DFT results

The (0 1 0) surface plane of francium zinc iodide (FrZnI3) (space group No. 36) (14.7 Å thick film) was studied in PBEsol, where its electron affinity χ equals 2.85 eV. Within LDA, the (11-20) surface plane of yttrium scandium copper oxide (YScCu2O4) (space group No. 164) (5.0 Å thick film) is found to have an electron affinity χ of 2.43 eV.